According to r2SCAN+rVV10, C17H14FeO3 (space group P-1) has a 3d orbital population per Fe atom (occupied states) of 6.8, an occupied Fe 3d band centre relative to the VBM of -2.09 eV, a 1s orbital population per H atom (occupied states) of 0.7, an occupied H 1s band centre relative to the VBM of -5.99 eV, a 2p orbital population per C atom (occupied states) of 2.8 and an occupied C 2p band centre relative to the VBM of -5.18 eV.

At the r2SCAN+rVV10 level, Rb2NaYCl6 (space group P21/c) shows a 4p orbital population per Rb atom (occupied states) of 6.0, an occupied Rb 4p band centre relative to the VBM of -8.18 eV, a 4d orbital population per Y atom (occupied states) of 1.6, a 3p orbital population per Cl atom (occupied states) of 5.6 and an occupied Cl 3p band centre relative to the VBM of -0.88 eV.

According to r²SCAN, tetragonal Ba2Pd3AuGa4 (space group #115) has a 4s orbital population per Ga atom (occupied states) of 1.4, a centre of gravity of the occupied Ga 4s states with respect to the Fermi energy of -6.16 eV, a 4p orbital population per Ga atom (occupied states) of 2.2 and a centre of gravity of the occupied Ga 4p states with respect to the Fermi energy of -2.67 eV.

At the r2SCAN+rVV10 level, monoclinic Y6GaTe5 (space group #12) shows a 4d orbital population per Y atom (occupied states) of 2.1, a centre of gravity of the occupied Y 4d states with respect to the Fermi energy of -3.10 eV, a 4s orbital population per Ga atom (occupied states) of 1.2, a centre of gravity of the occupied Ga 4s states with respect to the Fermi energy of -6.40 eV, a 4p orbital population per Ga atom (occupied states) of 2.7 and a centre of gravity of the occupied Ga 4p states with respect to the Fermi energy of -1.53 eV.

According to r2SCAN+rVV10, monoclinic TlSrBr3 (space group #11) has a 6s orbital population per Tl atom (occupied states) of 2.0, an occupied Tl 6s band centre relative to the VBM of -3.14 eV, a 6p orbital population per Tl atom (occupied states) of 0.8, a 4p orbital population per Br atom (occupied states) of 5.6 and an occupied Br 4p band centre relative to the VBM of -1.47 eV.

At the r²SCAN level, RbNiU2S4 (space group Cmcm) shows a 4p orbital population per Rb atom (occupied states) of 6.0, a centre of gravity of the occupied Rb 4p states with respect to the Fermi energy of -11.70 eV, a 3d orbital population per Ni atom (occupied states) of 8.9, a centre of gravity of the occupied Ni 3d states with respect to the Fermi energy of -1.49 eV, a 6d orbital population per U atom (occupied states) of 2.4 and a 5f orbital population per U atom (occupied states) of 3.0.

According to r²SCAN, MgZr5 (space group P-62m) has a 4d orbital population per Zr atom (occupied states) of 3.2 and a centre of gravity of the occupied Zr 4d states with respect to the Fermi energy of -1.22 eV.

According to r²SCAN, tetragonal Y2ZrInO (space group #123) has a 5p orbital population per In atom (occupied states) of 2.5, a centre of gravity of the occupied In 5p states with respect to the Fermi energy of -2.26 eV, a 2p orbital population per O atom (occupied states) of 4.8 and a centre of gravity of the occupied O 2p states with respect to the Fermi energy of -6.87 eV.